Pd8Cu3 in C2/m, #12, point defect Zn_{Cu} (next to 1 Cu and 11 Pd), 1/9 substitution
functional: vdW-DF-cx
density of states within about 0.4 eV of the Fermi level: 1.188 states/eV per atom

RbCdInCl6 in P312, (11-20) surface, 6.7 Å film
functional: PBEsol
electron affinity: 4.1 eV

La3N2S in P-3m1, #164, (11-20) surface, d_slab = 7.6 Å
functional: PBEsol
work function: 2.4 eV

Ir2PtNiAl4 in P4mm, #99, point defect Co_{Ir} (8-fold site), 1/8 substitution
functional: MACE-MPA-0 (machine-learned potential)
substitution energy: 0.7 eV

SrMg2Ti2O7 in Imm2, #44, point defect V_{O}× (next to 1 Mg and 2 Ti), 24-atom supercell, referenced to the pure elements
functional: HSE06
remark: doubtful: it includes the strain energy of another functional's geometry
defect formation energy: 6.0 eV

TiPt2Zn2 in C2/m, (100) surface, 9.2 Å film
functional: HSE06
density of states within about 0.2 eV of the Fermi level: 0.493 states/eV per atom

ZnGaNO in Pca21, #29
functional: HSE06
calculated widest gap near the Fermi level: 2.647 eV
calculated gap between filled and empty levels: 2.647 eV

Ni3PtS4 in Fmmm
functional: PET-OMat-S (machine-learned potential)
shear modulus (Hill average): 27.45 GPa
Young's modulus (Hill average): 75.85 GPa
highest zone-centre vibration of the computed cell: 410.2 cm⁻¹
energy of mixing from PtS and NiS in the P42/mmc structure: 10.46 meV/atom
Poisson's ratio (Hill average): 0.382
longitudinal speed of sound in a polycrystal: 4.792 km/s

LuScO2 in R-3m, (11-20) surface, 6.9 Å film
functional: MS-B86bl
calculated band gap: 0.0 eV

Ag3AsO4 in R3c, #161
functional: PBEsol
shear modulus (Hill average): 11.78 GPa
Young's modulus (Hill average): 33.51 GPa
elastic constant C11: 81.66 GPa
elastic constant C12: 59.31 GPa
elastic constant C13: 69.02 GPa
elastic constant C33: 91.49 GPa

Y2HfP3 in I4/mmm, #139, (001) surface, d_slab = 16.3 Å
functional: r²SCAN
work function: 3.0 eV

BaHf4S8 in R-3m, Cl substituting for S (site 2 of 2), 1 in 16
functional: HISS
density of states within about 0.4 eV of the Fermi level: 0.296 states/eV per atom

Ga2Al in P4/mmm, #123, point defect Al_{i}×, 54-atom cell, Ga-rich growth conditions
functional: LDA
remark: doubtful: it includes the strain energy of another functional's geometry
defect formation energy: 0.1 eV

Au5CuBi4 in I4
functional: r²SCAN
lowest optical phonon at the zone centre (negative if imaginary): 28.60 cm⁻¹

Sr2SiO4 in Fddd, #70, (001) surface, d_slab = 9.7 Å
functional: r2SCAN+D4
ionization energy: 6.0 eV

Li5NBr2 in Immm, neutral N-on-Br antisite, 40-atom cell, from the pure elements
functional: PBEsol
defect formation energy: 6.0 eV